Calculated properties

InGaZnO₄ (P2/m), zinc-on-gallium antisite defect (ZnGa), Ga and Zn ordered in rows, charge -1, atom: Zn with 5 O at 1.98 to 2.33 Å, part of the defect by r2SCAN => Zn Bader charge q (ground state) 1.33 e, change in Zn Bader charge relative to the perfect crystal 0.00 e
hydroxylated (0001) surface of wurtzite ZnO with 5.6 bridging OH groups per nm², surface Zn atom (bonded to 4 O, and to Cl of the adsorbate; 1.0 Å below the adsorbate-free surface's top heavy atom) beside the adsorbed product of the step O-H* + MoO2Cl2 → O-MoO2Cl* + HCl, adsorption density 0.92 nm⁻² by r²SCAN on r²SCAN+rVV10 geometries (remark: the slab has an unscreened polarization field; the product may have lower forms) => ground-state QTAIM charge of Zn 1.30 e, Bader charge of Zn with the core hole (hole charge included) 1.87 e